{"compound": "ordered Ba₀.₇₅Sr₀.₂₅S", "space_group": "Pm3̄m", "method": "HSE06", "remark": "doubtful: it includes the strain energy of another functional's geometry", "ΔH_mix relative to SrS (Fm3̄m) and BaS (Fm3̄m) [meV/atom]": 27.40}